Crystal	Symmetry	Functional	D(EF) [per eV per atom]
RuHf6N	No. 2	r2SCAN	0.45
SnNi12Ti3	No. 123	r2SCAN	0.11
ZnCu7Si2	No. 139	r2SCAN	0.25
IrFeLaGe2	No. 119	r2SCAN	0.43